First-principles data

At the r2SCAN level, Mg in fcc Cu (at the Σ3 (112)[1-10] STGB) (substituting for Cu, 1.6 solute atoms per nm²) shows a shortest Mg-Cu distance of 2.52 Å, a Bader charge of the Mg solute of 1.59 e and an expansion normal to the boundary, relative to the clean one of 0.13 Å.